First-principles data

a-In-Ga-O (cation ratio In:Ga = 1:2), O atom (bonded to 1 In and 2 Ga; 2.94 Å from the defect) at an O vacancy holding one H (charge -1; as H on metal; the missing O was bonded to 2 In and 1 Ga; nearest metals In at 1.6 Å, Ga at 1.8 Å, In at 2.5 Å, Ga at 3.1 Å and Ga at 3.3 Å)
functional: r²SCAN
remark: such values missed their lab check; a learned potential made the glass; metals trap two of the electrons, and in HSE06 such forms are almost never as stable as charge +1
¹⁷O C_Q: 5.55 MHz
EFG asymmetry parameter η: 0.21

amorphous In-Ga-Zn-O (In:Ga:Zn = 2:3:1), O atom (bonded to 1 In and 2 Ga; 3.66 Å from the defect) at interstitial H (charge +1; as a hydroxyl; nearest metals Zn at 2.3 Å, Ga at 2.6 Å, In at 2.6 Å, In at 2.7 Å and Ga at 2.9 Å)
functional: LAK on r²SCAN geometries
remark: such values missed their lab check; a learned potential made the glass
¹⁷O C_Q: 4.29 MHz

amorphous In-Zn oxide (In:Zn = 1:5), O atom (bonded to 4 Zn; 3.54 Å from the defect) (the lower in coupling of 2 such) at interstitial H (charge +1; as a hydroxyl; nearest metals Zn at 2.3 Å, Zn at 2.3 Å, Zn at 2.6 Å, Zn at 2.6 Å and Zn at 2.7 Å)
functional: HSE06 on r²SCAN geometries
remark: such values missed their lab check; a learned potential made the glass
¹⁷O C_Q: 1.49 MHz

a-Ga-Zn-O (cation ratio Ga:Zn = 5:1), O atom (bonded to 2 Ga and 1 Zn; 2.93 Å from the defect) at two interstitial H from a split H2 (charge 0; as one H on metal and a hydroxyl; the metals nearest to either H are Ga at 1.6 Å, Ga at 2.4 Å, Ga at 2.5 Å, Zn at 2.8 Å and Ga at 3.0 Å)
functional: LAK on r²SCAN geometries
remark: such values missed their lab check; a learned potential made the glass
¹⁷O C_Q: 4.11 MHz